First-principles data

Ta3Sb2 (space group R-3m), on the lattice of Sc3Sb2 by GGA-PBEsol (remark: without LO-TO splitting) => top optical phonon 166 cm⁻¹